Computed values

Within HSE06, triclinic Cs3Li2CuTe3 (space group P-1) is found to have a theoretical band gap of 2.57 eV.

Within r2SCAN, MgBeS2 (space group Pna21) is found to have a compression modulus of 76 GPa.

Within r2SCAN, trigonal Tm2O2Se (space group P-3m1) (remark: 4f moments left out) is found to have a magnetization M of 0.00 μB per atom.

Within r2SCAN, a (021)-oriented orthorhombic MnTi2O4 surface (space group Pnnm) is found to have a vacuum work function of 3.53 eV.